Task: estimate the PBEsol ΔSCF on r2SCAN+rVV10 geometries result for a surface Hf atom (bonded to 5 O, and to Cl of the adsorbate; 0.9 Å below the adsorbate-free surface's top heavy atom; one of 2 alike) beside intact adsorbed SiCl4 on bare monoclinic-phase HfO2 (001) substrate (surface coverage 0.95 nm⁻²) (remark: its lab check passed, but had no case like this; the surface is metastable, as it has a lower form; its calibration, in a metal, may not carry over; at best metastable, as a reacted form is lower; less sure for a transition metal in a compound).
Answer: core-level Hf 4f7/2 binding energy (from the vacuum level of the adsorbate-free surface, calibrated to one measured line) 21.88 eV